Compound; Case; Theory; Remark; log10 of the forward rate constant from the adsorbed state (s⁻¹) at 250 °C
amorphous SiO2 with 4.1 OH per nm²; "reaction O-H* + Ru(tmm)(CO)3 → O-Ru(CO)3(tmm·H)* (Ru(tmm)(CO)3 = tricarbonyl(trimethylenemethane)ruthenium) at a full inhibitor layer of (3-aminopropyl)triethoxysilane (bound by APTES + H* → SiC7H18NO2* + C2H6O; 1.4 per nm²), 1.45 nm² cell, gas at 10 Pa"; transition-state theory on ωB97M-V//r²SCAN+rVV10; "not checked against measurements; an unconfirmed saddle; one patch of a glass that a learned potential made; the slab has a lower form; with estimated vibrations"; -5.6